cubic W₂Ta (#227) by r2SCAN -> DOS near E_F (about ±0.2 eV) 0.768 states/eV per atom, shear modulus (VRH average) 95.09 GPa, VRH Young's modulus 255.5 GPa, C11 366.1 GPa, C12 224.8 GPa, C44 116.0 GPa